First-principles data

## tetragonal sodium sulfhydrate (NaHS) (I4/m, tetragonal)
DFT (LDA) results
V/N: 15.6 Å^3/atom

## tetragonal WTa2 (I4/mmm, tetragonal)
rMS-RPBEl results
V/N: 17.1 Å^3/atom